DFT results

* Zn2SSe [P3m1], +3% biaxial strain in the (11-20) plane, other dimensions held: HSE06@PBE computed min. direct gap 2.093 eV
* Hf3ZrO8 [P-4m2, No. 115], at 12 GPa: DFT (PBE) computed min. direct gap 4.422 eV
* SnSiO4 [F-43m, No. 216]: GW (G₀W₀@LDA) computed min. direct gap 5.992 eV
* CdSnO2 [P4mm, No. 99]: LDA (VWN) computed min. direct gap 1.115 eV
* PbSiCTe [R3m, No. 160]: rVV10 (remark: doubtful: the gap is so narrow that the bands may be crossed or inverted) computed min. direct gap 0.436 eV
* hexagonal lithium zinc antimonide: HSE06+D3(BJ) computed min. direct gap 1.095 eV
* Al2CO [P-6m2], at 9 GPa: GW (G₀W₀@PBE) computed min. direct gap 3.575 eV
* zinc pyroarsenate [C2/m, No. 12]: HSE06@PBE computed min. direct gap 3.869 eV
* strontium titanate [R3m, No. 160]: r2SCAN0 computed min. direct gap 5.122 eV; vs experimental value: SrTiO3 (Pm-3m): smallest direct gap 3.74 eV (photoelectrolysis quantum efficiency)
* CsCuO2 [Cmcm, No. 63]: HSE06 hybrid DFT computed min. direct gap 3.195 eV
* AlBNP [P-6m2, No. 187], biaxial ε∥ = -2%, (0001) plane: revPBE+D3(BJ) computed min. direct gap 0.473 eV
* HZO [P-4m2, No. 115], under biaxial strain of -3% in the (001) plane, other dimensions fixed: HSE06@PBE computed min. direct gap 6.451 eV